Calculated properties

Compound & Symmetry & System & experimental value & Method & Result \\
\hline
Ge$_{2}$Te$_{3}$ & R$\bar{3}$m & - & - & r2SCAN & net magnetization 0.00 μB per atom \\
Li$_{2}$Ba$_{3}$Zr(PO$_{4}$)$_{4}$ & P$\bar{1}$ & - & - & r2SCAN & modulus of rigidity 28 GPa; tensile modulus 74 GPa \\
calcite-type AlBO$_{3}$ & - & - & - & HSE06 & calculated lowest direct bandgap 8.07 eV \\
Pt$_{3}$Ge$_{2}$Te & Pnma & (010) surface plane & - & r2SCAN+rVV10 & surface energy σ 0.80 J/m² \\
In2GaAlSiTe4 & P-3m1 & - & - & AMSET without the carriers' screening of phonons (r2SCAN's bands fitted to HSE06's, with spin-orbit coupling) & μ$_{e}$ (AMSET, 600 K) 83 cm² V⁻¹ s⁻¹; maximum n-type power factor at 600 K (AMSET) 21.9 μW/(cm K²); Seebeck coefficient calculated with AMSET at 600 K and an electron concentration of 10¹⁹ cm⁻³ -352 uV/K; peak dimensionless figure of merit for electron carriers at 600 K with an assumed phonon thermal conductivity κ$_{ph}$ 0.81; electron drift mobility along the second-best axis at T = 600 K from AMSET 111 cm² V⁻¹ s⁻¹; electron POP scattering rate at 600 K (undoped crystal) 46.9 per ps \\
Pd2B & Pnnm & - & density 9.93 g/cm³ (anti-CaCl2 type, calculated from lattice constants, X-ray) & r2SCAN & mass per unit volume 9.76 g/cm3; decomposition energy (negative if stable) -32 meV per atom; cohesive energy per atom 5.07 eV atom⁻¹; D(E$_{F}$) 0.26 per eV per atom \\
TiNbTe & P4/nmm & - & - & r2SCAN+rVV10 & net magnetization 0.00 μB per atom \\
PdO$_{2}$ & R$\bar{3}$m & - & - & r2SCAN & net magnetization 0.00 μB per atom \\
Mg$_{2}$VN$_{3}$ & C2/m & - & - & r2SCAN & mass per unit volume 4.17 g/cm3; cohesive energy per atom 4.79 eV atom⁻¹ \\
NaAlBiSb3 & Pnma & temperature: 600, bands: hse06, carriers: holes, doping: 19 & - & r2SCAN's bands fitted to HSE06's (with spin-orbit coupling) & band-gap energy of the bands employed, from HSE06 with spin-orbit coupling (SOC) 0.25 eV \\
Sr2LaO3 & I4/mmm & - & - & r2SCAN & cell volume per atom 17.1 A^3/atom \\
LiGe$_{3}$N$_{4}$ & Aea2 & - & - & r2SCAN+rVV10 & E$_{form}$ -0.40 eV atom⁻¹ \\
InSbSe$_{3}$ & C2/m & temperature: 600, bands: hse06, carriers: electrons, doping: 19 & - & strained cells' levels (r2SCAN, without spin-orbit coupling) & deformation potential constant E$_{1}$ for electrons 1.5 eV \\
PtAu$_{3}$H & R3m & - & - & r2SCAN & root-mean-square band velocity at E$_{F}$ 11.15 10⁵ m/s; a-axis plasma frequency 8.03 eV; ħω_p,b 8.03 eV; plasma frequency for light polarized along c 6.78 eV \\
ordered Mg$_{2}$W$_{1.5}$Mo$_{1.5}$O$_{8}$ & P3m1 & compare: mixture & - & PBEsol against the same mixture relaxed again & E(compound) − E(competing-phase mixture) in PBEsol 2 meV per atom \\
TlIn$_{3}$P$_{4}$ & P$\bar{4}$3m & - & - & HSE06 & calculated lowest direct bandgap 0.90 eV \\